[LAK on r2SCAN geometries] melt-quenched amorphous InGaZnO4 (quench rate 270 K/ps), In atom (bonded to 5 O; to 6 O without the defect; 2.39 Å from the defect) at an O vacancy (charge 0; the missing O was bonded to 3 In and 1 Ga; nearest metals In at 1.5 Å, In at 2.1 Å, In at 2.4 Å, Ga at 2.8 Å and In at 3.7 Å) (remark: such values missed their lab check, which had only other elements; a learned potential made the glass): ¹¹⁵In quadrupole coupling C_Q (eQV_zz/h) = -203 MHz